Simulation summary

The band of the Hf-N stretch of N bonded to two C and Hf (mixed with the skeletal bend at N bonded to two C and Hf; the 3rd highest in wavenumber of 3 such; one mode per cell) at the reacting site after the step O-H* + Hf(NEtMe)4 → O-Hf(NEtMe)3* + HNEtMe on amorphous SiO2 with 4.1 OH per nm² (1.5 nm² cell) was studied in rev-vdW-DF2 (remark: one small patch, and a learned potential made the glass; the product may have lower forms), where its average bond length for the stretching mode equals 2.117 Å.